Simulation summary

Task: estimate the r²SCAN+rVV10 result for NaLiSn2N2 (Cm).
Answer: magnetization M 0.00 Bohr magnetons per atom